Simulation summary

r2SCAN+rVV10 predicts that a-IWO (In:W = 92:8) (remark: a learned potential made the glass) has a harmonic heat capacity at 100 K of 0.162 J/(g K), a harmonic heat capacity at 150 K of 0.233 J/(g K), a harmonic heat capacity at 200 K of 0.286 J/(g K), a harmonic heat capacity at 250 K of 0.325 J/(g K), a harmonic heat capacity at 300 K of 0.352 J/(g K) and a harmonic heat capacity at 400 K of 0.387 J/(g K). r2SCAN+rVV10 predicts that amorphous tin indium zinc zirconium oxide (Sn$_{0.36}$In$_{0.28}$Zn$_{0.18}$Zr$_{0.18}$O$_{1.68}$) (remark: a learned potential made the glass) has a mass density (ρ) of 6.32 g cm⁻³. r2SCAN with HSE06's shift gives a-Se-Te-Ge (25 at.% Te and 22 at.% Ge, balance Se) (remark: a learned potential made the glass) a refractive index at 1550 nm of 2.868. r2SCAN+rVV10 predicts that amorphous zirconium hafnium titanium lutetium oxide (Zr$_{0.46}$Hf$_{0.24}$Ti$_{0.16}$Lu$_{0.14}$O$_{1.93}$) (remark: a learned potential made the glass) has a mass density (ρ) of 6.71 g cm⁻³.